First-principles data

Re2NiIr (Cmcm) by r²SCAN -> shear modulus 157 GPa, E 410 GPa